First-principles data

r2SCAN+rVV10 run on Si(100)(2×1) with 0.5 ML NH2 and 0.5 ML H paired on each dimer, with NH2 confined to one side of the row, surface N atom (bonded to 2 H and Si, and to Mg of the adsorbate; level with the adsorbate-free surface's top heavy atom; one of 2 alike) beside intact adsorbed MgCp2, surface coverage 0.85 nm⁻² (remark: partly dissociated, with a bond stretched by over 18%) finished: d_min(N–H) = 1.02 Å, longest N-H bond distance = 1.03 Å, interatomic distance between bonded N and Si atoms = 1.79 Å, surface–adsorbate N–Mg bond length = 2.26 Å
r2SCAN+rVV10 run on β-Si3N4(0001) slab terminated by 6.0 NH2 and 6.0 NH per square nanometer of surface, surface N atom (bonded to 2 H and Si, and to Zr of the adsorbate; 0.1 Å above the adsorbate-free surface's top heavy atom) beside the adsorbed product of the step N-Zr(NMe2)3* + NH3 → N-Zr(NH2)(NMe2)2* + HNMe2 (earlier: Zr(NMe2)4 binds at N-H and loses NMe2 as HNMe2), surface coverage 0.67 nm⁻² (remark: the product may have lower forms) finished: d_min(N–H) = 1.01 Å, longest N-H bond distance = 1.02 Å, interatomic distance between bonded N and Si atoms = 1.76 Å, surface–adsorbate N–Zr bond length = 2.59 Å
r2SCAN+rVV10 run on AlN(10-10) fully covered with Al-NH2 and N-H groups (one NH2 per top Al, one H per top N), N atom (in CH5AlN; bonded to 2 H and Al; accepting 2 H bonds from N, donating an H bond to N) of the adsorbed product of the step N-AlMe2* + NH3 → N-AlMe(NH2)* + CH4 (earlier: AlMe3 monomer binds at N-H and loses Me as CH4), surface coverage 1.08 nm⁻² (remark: the product may have lower forms) finished: d_min(N–H) = 1.01 Å, longest N-H bond distance = 1.02 Å, interatomic distance between bonded N and Al atoms = 1.84 Å, shortest H···acceptor distance among hydrogen bonds accepted from N = 2.10 Å, H-to-acceptor separation in the H bond donated to nitrogen = 2.23 Å, height h above the top non-H atom of the adsorbate-free slab = 0.9 Å